Simulation summary

Formula; Space group; System; Method; Remark; Result
MoSi2; -; (001) film, about 8 Å thick, with Al for the outermost Si; DFT-PBEsol; -; "mean nearest-neighbor separation 2.591 angstrom; thickness between the outermost atoms 6.567 angstrom; substituent–host nearest-neighbor distance in the film 2.615 angstrom"
PbSb2O6-type SrSb2O6; -; (10-11)-oriented surface, d_slab = 3.5 Å; DFT-PBEsol; -; "mean nearest-neighbor separation 1.999 angstrom; z_max − z_min of the slab's atomic positions 2.618 angstrom; shortest interatomic distance 1.875 angstrom"
stishovite (SiO2); -; (110)-oriented surface, d_slab = 14.8 Å; DFT-PBEsol; -; "mean nearest-neighbor separation 1.742 angstrom; z_max − z_min of the slab's atomic positions 14.26 angstrom; shortest interatomic distance 1.673 angstrom"
HfPtS2Te2; Pm; ultrathin sheet, number of layers: 2; PBE+D3(BJ); -; "mean nearest-neighbor separation 2.528 angstrom; thickness between the outermost atoms 9.402 angstrom; mean interlayer d-spacing 6.046 angstrom"
AuIn4; Ccce; (110) surface, 11.1 Å film; DFT-PBEsol; -; "mean nearest-neighbor separation 2.785 angstrom; z_max − z_min of the slab's atomic positions 10.21 angstrom; shortest interatomic distance 2.742 angstrom"
In2GaP2As; Imm2; (010) surface, 6.1 Å film; DFT-PBEsol; -; "mean nearest-neighbor separation 2.451 angstrom; z_max − z_min of the slab's atomic positions 4.358 angstrom; shortest interatomic distance 2.394 angstrom"
WN; P63mc; (11-20)-oriented surface, d_slab = 4.3 Å; DFT-PBEsol; -; "mean nearest-neighbor separation 1.951 angstrom; z_max − z_min of the slab's atomic positions 3.120 angstrom; shortest interatomic distance 1.923 angstrom"
In3GaTe2Se2; C2; (100)-oriented surface, d_slab = 8.2 Å; DFT-r2SCAN; -; "mean nearest-neighbor separation 2.628 angstrom; z_max − z_min of the slab's atomic positions 7.296 angstrom; shortest interatomic distance 2.440 angstrom"
EuZn2PAs; P3m1; (11-20)-oriented surface, d_slab = 8.2 Å; DFT-PBEsol; -; "mean nearest-neighbor separation 2.500 angstrom; z_max − z_min of the slab's atomic positions 6.562 angstrom; shortest interatomic distance 2.349 angstrom"
Ba2Ni5Ge4; C2/m; (100) surface, 16.2 Å film; DFT-PBEsol; -; "mean nearest-neighbor separation 2.482 angstrom; z_max − z_min of the slab's atomic positions 14.58 angstrom; shortest interatomic distance 2.264 angstrom"
CsAuO; Cmcm; (100) surface, 8.7 Å film; DFT-r2SCAN; -; "mean nearest-neighbor separation 2.336 angstrom; z_max − z_min of the slab's atomic positions 5.728 angstrom; shortest interatomic distance 2.026 angstrom"
CaMnCoP2; I-4m2; (100)-oriented surface, d_slab = 7.6 Å; DFT-PBEsol; doubtful; "mean nearest-neighbor separation 2.293 angstrom; z_max − z_min of the slab's atomic positions 6.031 angstrom; shortest interatomic distance 2.091 angstrom"
Ga4PAs3; R3m; (11-20)-oriented surface, d_slab = 6.0 Å; DFT-PBE; -; "mean nearest-neighbor separation 2.435 angstrom; z_max − z_min of the slab's atomic positions 4.571 angstrom; shortest interatomic distance 2.347 angstrom"
CdSe; Fm-3m; (001) surface, 11.5 Å film; DFT-PBE; -; "mean nearest-neighbor separation 2.788 angstrom; z_max − z_min of the slab's atomic positions 8.835 angstrom; shortest interatomic distance 2.761 angstrom"
Mg3ZnS4; R-3m; (11-20)-oriented surface, d_slab = 7.3 Å; DFT-PBEsol; -; "mean nearest-neighbor separation 2.388 angstrom; z_max − z_min of the slab's atomic positions 5.908 angstrom; shortest interatomic distance 2.269 angstrom"
YZnAsO; P4/nmm; (100)-oriented surface, d_slab = 5.9 Å; DFT-PBE; -; "mean nearest-neighbor separation 2.313 angstrom; z_max − z_min of the slab's atomic positions 4.486 angstrom; shortest interatomic distance 2.130 angstrom"